First-principles data

Crystal  Symmetry  Method  DOS(EF) [per eV per atom]
tetragonal Mn3Pd12Al  No. 123  DFT (r2SCAN)  0.86
Nb5Mo4Pd  P4/mmm  DFT (r2SCAN)  0.86